DFT results

With HSE06 on r²SCAN geometries, we obtain for an O atom (bonded to 2 In and 1 Ga; 2.71 Å from the defect) at an O vacancy (charge +2; the missing O was bonded to 2 In and 1 Zn; nearest metals In at 2.2 Å, Ga at 2.4 Å, Zn at 2.7 Å, Ga at 3.0 Å and In at 3.0 Å) in glassy InGaZnO4 (remark: such values missed their lab check; a learned potential made the glass) a ¹⁷O quadrupolar coupling constant C_Q of 4.69 MHz.